DFT results

With DFT-PBEsol, we obtain for F incorporated on the O sublattice in scheelite-type CaSeO$_4$ (1 of 16 replaced) a net μ$_{spin}$ per cell of 1 μB and a maximum site-projected spin moment of 0.164 μB.
With vdW-DF-C09, we obtain for a Fe dopant on a Mo site (Fe_Mo) (next to 6 Te) in Mo2SSeTe2 in P3m1 (1 out of 8) a net μ$_{spin}$ per cell of 2 μB and a maximum site-projected spin moment of 1.998 μB.
Calculations on P substituting for O in a sheet of WO2 (4.17% P) with DFT-PBE (remark: doubtful) yield a net μ$_{spin}$ per cell of 0.355 μB and a maximum site-projected spin moment of 0.016 μB.
Calculations on Fe substituting for Mo (site 3 of 3) in WMo3S8 in Pmm2 (1 in 6) with DFT-PBE yield a net μ$_{spin}$ per cell of 2 μB and a maximum site-projected spin moment of 1.899 μB.
Calculations on P incorporated on the O sublattice (site 4 of 4) in orthorhombic MgTa$_2$O$_6$ in Pmn2$_1$ (1 of 24 replaced) with DFT-PBE yield a net μ$_{spin}$ per cell of 1 μB and a maximum site-projected spin moment of 0.232 μB.
Calculations on In substituting for Zn in CdZnTe2 in P-4m2 (under -2% of biaxial strain in the (001) plane, 12.5% In) with PBE+D3 yield a net μ$_{spin}$ per cell of 0.902 μB and a maximum site-projected spin moment of 0.129 μB.
With rev-vdW-DF2, we obtain for a neutral W-site vacancy (site 1 of 3) in orthorhombic W$_3$MoS$_4$Se$_4$ in Pmm2 (24-atom supercell) (remark: doubtful: the moment doesn't fit the electron count, so bands are partly filled on this k-mesh) a net μ$_{spin}$ per cell of 1.208 μB and a maximum site-projected spin moment of 0.255 μB.
Calculations on Zn incorporated on the Al sublattice in rhombohedral In$_2$GaAlO$_6$ in R3 (1 of 4 replaced) with DFT-PBE yield a net μ$_{spin}$ per cell of 0.999 μB and a maximum site-projected spin moment of 0.074 μB.